Calculated properties

Compound & Symmetry & Functional & Remark & Energy per atom referenced to the Imm2-ordered phase with 33% unlike pairs [meV/atom] \\
\hline
monoclinic Sc₂HfZr₃Al₆ & C2, no. 5 & hybrid DFT (HSE06) & doubtful: it includes the strain energy of another functional's geometry & -4.343 \\